compound, system, method, remark, "q (E_VBM ≤ EF ≤ E_CBM, Si0.75Ge0.25) [e]"
a Si dangling bond (backed by two O and one Si) with Al in place of the Si near the interface of SiO2 on Si0.75Ge0.25(110) strained to Si, 1.4 Å into the amorphous SiO2 from interface 1, r2SCAN, one site in one model; shallow levels aren't counted, 0.00